Within DFT-PBEsol, LiHNb2O6 in #146 (at 1.5 GPa) is found to have a lattice parameter a of 4.832 Å, a unit cell dimension c of 14.12 Å, a density ρ of 5.057 g/cm³ and a mean NN distance of 1.734 Å.
Within DFT-r2SCAN, Ca3BN2Br3 in #155 (+2% (0001) biaxial strain) is found to have a m_h* (harmonic average over directions) of 3.459 m₀, an E_strained − E_unstrained of 2.867 meV per atom and a mean biaxial stress (tension positive) of 0.978 GPa.
SnGeSi4O12 in #5 (at 4 GPa) was studied in DFT-PBEsol, where its lattice parameter a equals 8.534 Å, its lattice parameter b equals 4.700 Å, its unit cell dimension c equals 11.00 Å, its density ρ equals 3.731 g/cm³, its mean NN distance equals 1.647 Å and its shortest center-to-vertex distance in the Si coordination polyhedron equals 1.617 Å.
Within DFT-PBEsol, IrAuGe2 (iridium gold germanide) in #31 is found to have a cell volume per atom of 16.6 Å³ per atom.
GeSi2O6 in C2 (+0.5% biaxial strain in the (100) plane) was studied in SevenNet-0+D3(BJ) (machine-learned potential), where its cell volume per atom equals 13.1 Å³ per atom.
Within DFT-PBEsol, SnSiO4 in #46 is found to have an electron band mass of 0.73 m₀.
Within DFT (LDA), rock salt CdTe in #225 is found to have a DOS near E_F (about ±0.4 eV) of 0.365 states/eV per atom and an energy difference ΔE with respect to the wurtzite phase of 113.8 meV per atom.
Mo4Se7Te in #6 ((001) plane strained biaxially by +4.5%, remaining dimensions unchanged) was studied in HSEsol, where its calculated E_g equals 0.71 eV.
VGe3 in Pm-3n was studied in PW91, where its net magnetization equals 0.45 μ_B/atom.
TiSi6C7 in R3m (+0.75% biaxial strain in the (0001) plane) was studied in DFT-PBEsol, where its lattice strain Δd/d_0 of the (0001) planes equals -0.222 %.
Within PBE+D3(BJ), In2NP in #187 is found to have a cell volume per atom of 21.1 Å³ per atom.
HS in #225 was studied in rev-vdW-DF2, where its calculated E_g equals 0.00 eV.
Within r²SCAN+rVV10, In2SeS in #187 ((0001) plane strained biaxially by +2%, remaining dimensions unchanged) is found to have an electron band mass of 0.13 m₀.
Within DFT-PBEsol, wurtzite SiC (pressure 12 GPa, wurtzite (B4) input structure) is found to have a density ρ of 3.383 g/cm³, a mean NN distance of 1.853 Å and a shortest Si nearest-neighbor distance of 1.853 Å. Measurements on SiC (2H wurtzite, P63mc) at ambient pressure find a density of 3.2 g/cm³ (single crystal, X-ray density, X-ray diffraction).
GeSi3C4 in #156 (+1.5% [0001] uniaxial strain) was studied in DFT-PBEsol, where its average transverse strain equals -0.141 %.
Within DFT (LDA), TaWCrC (tantalum tungsten chromium carbide) in #164 is found to have a calculated E_g of 0.00 eV.
Within PET-OMat-S (machine-learned potential), Sn2GeC in #115 (-2% (001) biaxial strain) is found to have an E_strained − E_unstrained of 4.716 meV per atom and a mean biaxial stress (tension positive) of -1.774 GPa.
CuAu-ordered Ga2AsP in P-4m2 was studied in HSE06+D3(BJ), where its calculated E_g equals 1.89 eV. In experiments on GaP0.5As0.5 (alloy, F-43m), the band gap is 2.05 eV.
Within DFT-r2SCAN, LuNbO4 (lutetium niobium oxide) in #115 is found to have a m_h* (harmonic average over directions) of 1.530 m₀.
Within DFT-PBEsol, LuFe2B2C in I4/mmm is found to have a net magnetization of 0.51 μ_B/atom.
Within SevenNet-0 (machine-learned potential), Mg2CdZn5O8 in R3m (+1.5% biaxial strain in the (0001) plane) is found to have an E_strained − E_unstrained of 3.667 meV per atom and a mean biaxial stress (tension positive) of 2.998 GPa.
Nb3WNi4Si4 in Pm was studied in MACE-MPA-0 (machine-learned potential) (remark: without LO-TO splitting), where its highest-frequency Γ mode without LO–TO splitting equals 386 cm-1.
InS (indium sulfide) in #194 was studied in MS2, where its DOS near E_F (about ±0.2 eV) equals 0.318 states/eV per atom.
Within PET-OMat-S (machine-learned potential), TaSbO5 in #26 is found to have a cell volume per atom of 14.1 Å³ per atom.